{"formula": "the aqueous cleavage of the Si-N bond of Si(OH)2-NH in the ring Si(OH)2NH(SiH2NH)2 (a cluster model of silicon nitride) by OH⁻", "case": "3 further explicit waters, etchant at 1 mol/L, associative path", "xc": "ωB97M-V/C-PCM//B3LYP-D4", "remark": "this method missed its lab check; ωB97M-V's Si-N barriers are far below those from measured etch rates", "ΔG‡ at 25 °C (maximum rise in G from the reactants or any prior minimum) [kJ/mol]": 50.0, "log₁₀(k_TST/s⁻¹) per bond (25 °C, [etchant] = 1 M)": 4.0}